Computed values

r2SCAN+rVV10 gives In3Ga2Bi4 (C2/m) a colour CIELAB (L*) of 89, a colour CIELAB (a*) of 0.00, a colour CIELAB (b*) of 0.00 and a colour CIELAB (C*) of 0.00.

r²SCAN predicts that tetragonal PdPtAuZn (#99) has a colour CIELAB (L*) of 82, a colour CIELAB (a*) of 1, a colour CIELAB (b*) of 6 and a colour CIELAB (C*) of 6.

r²SCAN predicts that C15b CaMgNi4 has a colour CIELAB (L*) of 83, a colour CIELAB (a*) of -2, a colour CIELAB (b*) of 10 and a colour CIELAB (C*) of 10.

r²SCAN gives HfZrBi (I4mm) a colour CIELAB (L*) of 79, a colour CIELAB (a*) of 0.00, a colour CIELAB (b*) of -3 and a colour CIELAB (C*) of 3.

r²SCAN gives Ca2IrCuGa (Imm2) a colour CIELAB (L*) of 76, a colour CIELAB (a*) of -1, a colour CIELAB (b*) of 4 and a colour CIELAB (C*) of 4.

r²SCAN gives hexagonal YMgIn (#194) a colour CIELAB (L*) of 72, a colour CIELAB (a*) of 4, a colour CIELAB (b*) of 2 and a colour CIELAB (C*) of 4.

r²SCAN gives trigonal Ni2RhIr2 (#164) a colour CIELAB (L*) of 89, a colour CIELAB (a*) of 0.00, a colour CIELAB (b*) of 3 and a colour CIELAB (C*) of 3.

r²SCAN gives orthorhombic MgCu5Al7 (#44) a colour CIELAB (L*) of 87, a colour CIELAB (a*) of -3, a colour CIELAB (b*) of -3 and a colour CIELAB (C*) of 4.

r²SCAN gives tetragonal LaCu2Ga2 (#139) a colour CIELAB (L*) of 80, a colour CIELAB (a*) of 3, a colour CIELAB (b*) of 7 and a colour CIELAB (C*) of 8.

r²SCAN gives tetragonal Sr2PdPt3Al4 (#115) a colour CIELAB (L*) of 84, a colour CIELAB (a*) of -2, a colour CIELAB (b*) of 5 and a colour CIELAB (C*) of 5.

r2SCAN+rVV10 predicts that monoclinic CaIn3Bi4 (#12) has a colour CIELAB (L*) of 88, a colour CIELAB (a*) of 0.00, a colour CIELAB (b*) of 0.00 and a colour CIELAB (C*) of 1.

r²SCAN gives monoclinic SrAg3In9 (#12) a colour CIELAB (L*) of 91, a colour CIELAB (a*) of 0.00, a colour CIELAB (b*) of -1 and a colour CIELAB (C*) of 1.

r²SCAN predicts that trigonal PdAuGe2 (#164) has a colour CIELAB (L*) of 88, a colour CIELAB (a*) of -3, a colour CIELAB (b*) of 5 and a colour CIELAB (C*) of 6.

r²SCAN predicts that tetragonal YPdAu (#107) has a colour CIELAB (L*) of 66, a colour CIELAB (a*) of 5, a colour CIELAB (b*) of -5 and a colour CIELAB (C*) of 7.

r²SCAN predicts that rhombohedral SrNiSi2 (#166) has a colour CIELAB (L*) of 67, a colour CIELAB (a*) of 0.00, a colour CIELAB (b*) of 3 and a colour CIELAB (C*) of 3.

r²SCAN predicts that tetragonal La2ScRh3Ge4 (#115) has a colour CIELAB (L*) of 73, a colour CIELAB (a*) of 1, a colour CIELAB (b*) of 4 and a colour CIELAB (C*) of 4.

r²SCAN predicts that Sc3Co2Ru (P4/mmm) has a colour CIELAB (L*) of 74, a colour CIELAB (a*) of -3, a colour CIELAB (b*) of -2 and a colour CIELAB (C*) of 3.

r²SCAN predicts that monoclinic Ag2GaSn (#11) has a colour CIELAB (L*) of 89, a colour CIELAB (a*) of 1, a colour CIELAB (b*) of 2 and a colour CIELAB (C*) of 2.

r²SCAN predicts that tetragonal Sc5CuZn4 (#123) has a colour CIELAB (L*) of 74, a colour CIELAB (a*) of 1, a colour CIELAB (b*) of 2 and a colour CIELAB (C*) of 2.

r2SCAN+rVV10 predicts that rhombohedral Sr2P (#166) has a colour CIELAB (L*) of 57, a colour CIELAB (a*) of -10, a colour CIELAB (b*) of -7 and a colour CIELAB (C*) of 13.

r²SCAN predicts that Sr2Au3Zn4Ga (P-4m2) has a colour CIELAB (L*) of 88, a colour CIELAB (a*) of -1, a colour CIELAB (b*) of 0.00 and a colour CIELAB (C*) of 1.

r²SCAN gives HfTaB4 (P6/mmm) a colour CIELAB (L*) of 80, a colour CIELAB (a*) of -1, a colour CIELAB (b*) of 11 and a colour CIELAB (C*) of 11.

r²SCAN gives La2MgAu3Ga4 (P-4m2) a colour CIELAB (L*) of 78, a colour CIELAB (a*) of 1, a colour CIELAB (b*) of 3 and a colour CIELAB (C*) of 3.

r²SCAN predicts that monoclinic Sc8PtGa2 (#12) has a colour CIELAB (L*) of 77, a colour CIELAB (a*) of 2, a colour CIELAB (b*) of 7 and a colour CIELAB (C*) of 7.

r²SCAN predicts that tetragonal Pd2PtCu5 (#139) has a colour CIELAB (L*) of 83, a colour CIELAB (a*) of 1, a colour CIELAB (b*) of 5 and a colour CIELAB (C*) of 5.

r²SCAN gives orthorhombic Rh2TaIn (#47) a colour CIELAB (L*) of 75, a colour CIELAB (a*) of -2, a colour CIELAB (b*) of 3 and a colour CIELAB (C*) of 3.

r²SCAN gives orthorhombic Zr5C4O (#71) a colour CIELAB (L*) of 59, a colour CIELAB (a*) of 2, a colour CIELAB (b*) of -12 and a colour CIELAB (C*) of 12.

r²SCAN gives orthorhombic GaAl3 (#47) a colour CIELAB (L*) of 96, a colour CIELAB (a*) of 0.00, a colour CIELAB (b*) of 0.00 and a colour CIELAB (C*) of 0.00.

r²SCAN predicts that monoclinic Au5In2 (#12) has a colour CIELAB (L*) of 91, a colour CIELAB (a*) of -1, a colour CIELAB (b*) of 3 and a colour CIELAB (C*) of 3.

r²SCAN predicts that rhombohedral CuAg7 (#166) has a colour CIELAB (L*) of 96, a colour CIELAB (a*) of -1, a colour CIELAB (b*) of 9 and a colour CIELAB (C*) of 9.

r²SCAN predicts that PrIr4B4 (P42/n) has a colour CIELAB (L*) of 75, a colour CIELAB (a*) of 0.00, a colour CIELAB (b*) of 3 and a colour CIELAB (C*) of 3.

r²SCAN gives CuZn2Ga8 (P4/mmm) a colour CIELAB (L*) of 95, a colour CIELAB (a*) of 0.00, a colour CIELAB (b*) of -1 and a colour CIELAB (C*) of 1.